Simulation summary

amorphous SiO2 with 4.1 OH per nm², reaction O-H* + SiMe3(NEt2) → O-SiMe3* + HNEt2 (SiMe3(NEt2) = (diethylamino)trimethylsilane), 1.45 nm² cell by ωB97M-V//r2SCAN+rVV10 (remark: r2SCAN+rVV10 missed its lab check on barriers; one patch of a glass that a learned potential made; the reference surface relaxed to a lower form; the slab has a lower form) -> apparent barrier (transition state vs. separated reactants) -0.68 eV, greatest barrier out of a local minimum on the reaction path 0.54 eV